Computed values

1. bare GaN(10-10), surface Ga atom (bonded to 3 N, and to N of the adsorbate; 0.1 Å above the adsorbate-free surface's top heavy atom) beside the adsorbed product of the step SiMe3(NMe2) → SiMe3* + NMe2*, coverage 1.01 per nm²: r2SCAN on r2SCAN+rVV10 geometries (remark: the product may have lower forms) ground-state partial charge on Ga from Bader analysis 1.64 e, final-state Bader charge of Ga, including the core-hole charge 1.96 e
2. IGZO in #10, Ta-on-Ga substitution, Ga and Zn ordered in rows, charge +2, atom: Ga with 4 O at 1.85 to 1.91 Å, 3.3 Å from the defect: r2SCAN ground-state q_Bader(Ga) 1.90 e, Ga Bader charge variation ΔQ with respect to the perfect lattice -0.03 e
3. hydroxylated (010) face of beta-Ga2O3 bearing 5.8 terminal and 5.8 bridging OH groups per square nanometer, surface Ga atom (bonded to 4 O, and to S of the adsorbate; 1.9 Å below the adsorbate-free surface's top heavy atom) beside the adsorbed product of the step OH* + EtSH → SEt* + H2O, coverage 0.73 × 10¹⁴ cm⁻²: r2SCAN on r2SCAN+rVV10 geometries (remark: the product may have lower forms) ground-state partial charge on Ga from Bader analysis 1.78 e, final-state Bader charge of Ga, including the core-hole charge 2.10 e